SrCr2NiF8 (space group Cmmm)
functional: MACE-MPA-0 (machine-learned potential)
V/N: 14.3 Å³/atom